First-principles data

| compound | symmetry | system | method | result |
|---|---|---|---|---|
| dysprosium borate | R-3c | - | r2SCAN | bulk modulus K 154 GPa |
| (11-20) InRh2Sc surface | P6_3/mmc | - | r2SCAN | work function Φ 4.34 eV |
| Mg3Bi2 | I-42d | - | r2SCAN | net magnetization 0.00 Bohr magnetons per atom |
| TcKO3 | Pm-3m | - | r2SCAN+rVV10 | theoretical density 5.28 g/cm³; formation energy ΔE_cp relative to the most competing phases -34 meV per atom; atomization energy per atom 5.08 eV per atom; D(E_F) 0.28 per eV per atom |
| MgNbB4 | Immm | (112) surface | r2SCAN | work function Φ 4.05 eV |
| CoGaAl | Pnma | (101) surface, no spin | r2SCAN | surface energy γ 1.41 J/m2 |
| PdGe2O6 | P4_2/mnm | - | r2SCAN | theoretical density 6.58 g/cm³; formation energy ΔE_cp relative to the most competing phases 6 meV per atom; atomization energy per atom 4.57 eV per atom |
| ZnYGe | P6_3/mmc | - | r2SCAN | bulk modulus K 85 GPa |